DFT results

## trirutile Ta2VO6
r2SCAN+DMFT at 600 K with no U on the anions, paramagnetic, at long wavelengths results
zero-frequency electronic refractive index n(0) within DMFT: 2.29

## iron cordierite Fe2Al4Si5O18
PBEsol+DMFT at 600 K with no U on the anions, paramagnetic, at long wavelengths results
zero-frequency electronic refractive index n(0) within DMFT: 1.598
experiment: refractive index = 1.57 (sekaninaite, orthorhombic, at 589 nm)

## BiMnO(AsO4) in P-1
PBEsol+DMFT at 600 K with no U on the anions, paramagnetic, at long wavelengths results
zero-frequency electronic refractive index n(0) within DMFT: 2.169